r2SCAN+SOC predicts that Ir<sub>5</sub>Ni in P4/mmm, tetragonal (+2% (110) biaxial strain) has a volume per atom of 14 A^3/atom. DFT-LDA gives Pd<sub>6</sub>CuNiZn<sub>4</sub> in I4/mmm, tetragonal a calculated band gap of 0.0 eV. DFT (PBEsol) gives Sb<sub>2</sub>ScAlO<sub>6</sub> in R3m, rhombohedral (shear strain of +1.5% between the [1-100] and [0001] directions) a static k value of 15. PET-OMat-S (machine-learned potential) predicts that Ti<sub>3</sub>Fe in Immm, orthorhombic has a volume per atom of 15 A^3/atom. HSE06+BSE gives Ba<sub>3</sub>Zr<sub>2</sub>PbO<sub>9</sub> in P-3m1, trigonal (-2.25% (0001) biaxial strain) an E<sub>b</sub>^exc of the direct-exciton ground state of 0.759 eV, a photon energy of the first optically allowed exciton resonance of 4.552 eV and a refractive index at λ = 589 nm from the Bethe–Salpeter equation of 2.258. hybrid DFT (HSE06) gives Mg2ZnBN3 in P63/mmc a calculated band gap of 2.1 eV. DFT (PBEsol) gives K<sub>2</sub>NaSbS<sub>2</sub>Se<sub>2</sub> in Fmm2, orthorhombic a calculated band gap of 1.5 eV. DFT (PBEsol) predicts that GeC<sub>2</sub>Si<sub>5</sub> in I-4, tetragonal has a Γ-point frequency of the computational cell's topmost phonon branch of 707.7 cm^-1 and a formation energy referenced to the I-42m phases of Ge<sub>3</sub>Si<sub>5</sub> and C<sub>3</sub>Si<sub>5</sub> of 37.20 meV/atom. PET-OMAD-S (machine-learned potential) predicts that SnSi5 in I-4m2 (+1.2% uniaxial strain along [110]) has a lattice thermal conductivity at 300 K, averaged over x, y and z of 29.92 W m-1 K-1, a κ<sub>L</sub> (⊥ c, 300 K) of 35.70 W m-1 K-1 and an isotropic average of the lattice thermal conductivity tensor at 300 K in the absence of isotopic disorder of 31.90 W m-1 K-1. DFT (r2SCAN) predicts that YZr<sub>2</sub>N<sub>3</sub> in I4/mmm, tetragonal ((001) in-plane biaxial strain of +1%, no out-of-plane cell relaxation) has an electronic DOS in a window of about ±0.2 eV centered on the Fermi energy of 0.269 states/eV per atom, a ΔE vs. the undeformed cell of 4.449 meV/atom and an avg. in-plane stress (+ = tension) of 5.389 GPa. PET-MAD-S 1.6+D3(BJ) (machine-learned potential) predicts that Ga<sub>3</sub>PAs<sub>2</sub> in I-4m2, tetragonal (-1.2% (001) biaxial strain) has a ΔE vs. the undeformed cell of 2.261 meV/atom and an avg. in-plane stress (+ = tension) of -1.421 GPa. hybrid DFT (HSE06) predicts that SrCa3Hg2Ge2 in P-4m2 has a formation energy referenced to the Fm-3m phases of Sr<sub>2</sub>HgGe and Ca<sub>2</sub>HgGe of 5.778 meV/atom. PBEsol+D3(BJ) predicts that beta-GaN has a mean high-frequency relative permittivity of 5.909, an orientationally averaged refractive index in the long-wavelength limit of 2.431 and a birefringence Δn (n<sub>e</sub> − n<sub>o</sub>) of 0.000. Experimentally, it has an electronic permittivity of 5.35 (zinc blende, single crystal, 300 K) and a refractive index of 2.3 (sphalerite, 298 K, average between LO phonon and gap (n infinity)). DFT (PBEsol) predicts that TiNbF<sub>6</sub> in Fm-3m, cubic has a formation energy of -3.0 eV per atom. r2SCAN+D3(BJ) predicts that SiAsS in P-1 (+2.4% uniaxial strain along [100], other dimensions held) has a wavenumber of the lowest-lying optical phonon at the Brillouin zone centre (negative if imaginary) of 113.1 cm^-1. PBE0+SOC predicts that BiGaF<sub>6</sub> in R-3, rhombohedral (-1% (11-20) biaxial strain) has a volume per atom of 16 A^3/atom.